First-principles data

Calculations on orthorhombic K2BC3N3 in Fdd2 with hybrid DFT (HSE06) yield a computed band gap of 3.44 eV.
Calculations on monoclinic Sc4SiSb in P21/m with DFT (r2SCAN) yield a computed band gap of 0.00 eV.
With r²SCAN+rVV10, we obtain for cubic Rb2AgLuCl6 in Fm-3m a computed band gap of 4.16 eV.
Calculations on tetragonal Rb2KHg2Cl7 in I4/mmm with hybrid DFT (HSE06) yield a computed band gap of 1.63 eV.